First-principles data

At the PBE level, ordered SnS0.5Se0.5 in No. 123 shows a bulk modulus of 51 GPa.
According to SevenNet-0 (machine-learned potential), PtRh2Ni3Al6 in No. 25 (remark: doubtful: it relaxed to a cell whose proportions differ from the given one's by over 8%) has a bulk modulus of 162 GPa.